DFT results

AlSc<sub>2</sub>YN<sub>4</sub> (I4/mmm, tetragonal), +3% uniaxial strain along [100]
functional: DFT (PBEsol)
volume: 11.7 Å³/atom

ZnCdS<sub>2</sub> (I-42d, tetragonal)
functional: MACE-MPA-0 (machine-learned potential)
volume: 23.0 Å³/atom

WC-type vanadium nitride, +2% uniaxial strain along [1-100]
functional: DFT (PBEsol)
density of states within about 0.2 eV of the Fermi level: 0.163 states/eV per atom
energy relative to the unstrained cell: 5.897 meV/atom
uniaxial stress, positive in tension: 11.44 GPa

In<sub>2</sub>TlNaC<sub>2</sub> (P-6m2, hexagonal)
functional: DFT (PBEsol)
bulk modulus: 51 GPa